Ni3Si4 (C2/m) was studied in DFT-LDA, where its mean density of states in a window of roughly ±0.4 eV centred on EF equals 0.319 states/eV per atom.

MgCdSTe (Pmm2) was studied in r²SCAN, where its a-axis lattice constant equals 4.351 angstrom, its b lattice parameter equals 4.373 angstrom and its c equals 6.063 angstrom.

Within PET-OMat-S (machine-learned potential), Pt_In in pyrochlore-type In2Si2O7 (1 out of 8) is found to have an energy of substitution of 4.25 eV.

A neutral Pd-on-Ga antisite in Pd4Cu3Ga (I4/mmm) (32-atom cell, from the pure elements) was studied in r²SCAN+SOC (remark: doubtful: it includes the strain energy of another functional's geometry), where its energy of formation equals 1.97 eV.

Within DD-r²SCANH, Ag2GaBO4 (I-4) is found to have a theoretical largest energy gap near the Fermi level of 2.844 eV and a theoretical energy gap between occupied and unoccupied states of 2.844 eV.

Within HSE, BaSrRhH5 (Imm2) is found to have an energy relative to the composition-weighted average of Sr2RhH5 and Ba2RhH5 in their I4mm forms of 11.05 meV atom⁻¹.

V_Ga^0 in TiIrRhGa (I-4m2) (32-atom host supercell) was studied in GGA-PBEsol, where its mean density of states in a window of roughly ±0.4 eV centred on EF equals 0.360 states/eV per atom.

The (10-10) surface of Mg3PtAl3Ge2 (P-62m) (5.8 Å thin film) was studied in HSE, where its theoretical bandgap energy equals 0.00 eV.

Within rev-vdW-DF2, InGa6Sb7 (P1) is found to have a theoretical energy gap between occupied and unoccupied states of 0.000 eV.

Co_Ge in Y2GeO5 (C2/c) (1 out of 4) was studied in DD-r²SCANH (remark: doubtful), where its theoretical largest energy gap near the Fermi level equals 4.795 eV.

The (11-20) surface of LuTeH (P-6m2) (5.8 Å thin film) was studied in r²SCAN, where its E_surf equals 0.87 J/m^2.

The (11-20) surface of Na2CdSTe (P3m1) (6.8 Å thin film) was studied in r²SCAN+SOC (remark: doubtful: it includes the strain energy of another functional's geometry), where its E_surf equals 0.41 J/m^2.

V_S^0 (next to 1 Ti and 2 Zr) in a sheet of Zr2TiS6 (27-atom host supercell) was studied in HISS (remark: doubtful), where its E_vac − E_CBM equals 5.12 eV.

Ti_Ru^0 (next to 8 Ru and 4 Ti) in TiNbRu6 (P4/mmm) (32-atom host supercell) was studied in r²SCAN, where its mean density of states in a window of roughly ±0.4 eV centred on EF equals 1.080 states/eV per atom.

The (100) surface of BaMgPF (P4/nmm) (8.6 Å film) was studied in HSE, where its E_surf equals 0.80 J/m^2.

Within GGA-PBEsol, the (1 0 0) surface of Ta7Mo (I4/mmm) (9.2 Å thin film) (remark: doubtful) is found to have a mean density of states in a window of roughly ±0.2 eV centred on EF of 1.105 states/eV per atom.

Within r²SCAN, Hf3Co2Au3 (P-62m) is found to have a ΔEf of -0.48 eV/atom.

Sc2Pd3Sn2 (R3m) was studied in GGA-PBEsol, where its theoretical bandgap energy equals 0.00 eV.

monoclinic double perovskite Sr2ScNbO6 was studied in HSE, where its theoretical largest energy gap near the Fermi level equals 4.629 eV and its theoretical energy gap between occupied and unoccupied states equals 4.629 eV.

The (11-20) surface of CoNiW2P4 (P-3m1) (8.2 Å thin film) was studied in HISS, where its work function φ equals 5.14 eV.

The (11-20) surface of CoRhF6 (R-3) (5.0 Å film) was studied in r²SCAN, where its E_vac − E_CBM equals 7.38 eV.

The (11-20) surface of Ti2Au2C (R-3m) (10.6 Å thin film) was studied in r²SCAN, where its E_surf equals 1.91 J/m^2.

Within optB88-vdW, Tl_Hg (site 2 of 2) in Hg2SnSiAs4 (I-4) (1 out of 8) (remark: doubtful: it includes the strain energy of another functional's geometry) is found to have an energy of substitution of 0.19 eV.

Within WC, the (10-10) surface of MgSc2B6 (P6/mmm) (4.7 Å thin film) (remark: doubtful: it includes the strain energy of another functional's geometry) is found to have an E_surf of 3.45 J/m^2.

V_Al^0 (site 3 of 3) in InAl3P3As (Pmm2) (32-atom host supercell) was studied in r²SCAN (remark: doubtful: the moment doesn't fit the electron count, so bands are partly filled on this k-mesh), where its M_tot per cell equals 1.667 μB and its highest spin moment of any atom equals 0.386 μB.

The (1 0 0) surface of CaGa3Al (I4mm) (13.0 Å thin film) was studied in GGA-PBEsol, where its work function φ equals 3.95 eV.

Within r²SCAN, W_V (site 1 of 2) in Ta2NbV2N5 (P3m1) (1 out of 8) is found to have a mean density of states in a window of roughly ±0.4 eV centred on EF of 0.106 states/eV per atom.

Within r²SCAN, Ta substituting for Nb in TiNbCN (I41md) (1 in 8) is found to have a mean density of states in a window of roughly ±0.4 eV centred on EF of 0.328 states/eV per atom.

Within GGA-PBEsol, the (010) surface of Sr2HfTe4 (Pbam) (13.1 Å film) is found to have an E_surf of 0.50 J/m^2.

Within r²SCAN, the (100) surface of Ba2Mg6In (C2/m) (10.6 Å film) (remark: doubtful) is found to have a mean density of states in a window of roughly ±0.2 eV centred on EF of 0.701 states/eV per atom.

Within GGA-PBEsol, V substituting for Sn in Zn2SnSe4 (I-4) (1 in 5) is found to have a M_tot per cell of 1 μB and a highest spin moment of any atom of 0.952 μB.

Within PET-OMat-S (machine-learned potential), CrAsTe (P2_13) (remark: without LO-TO splitting) is found to have a highest phonon wavenumber at q = 0 (without LO–TO splitting) of 239 cm⁻¹.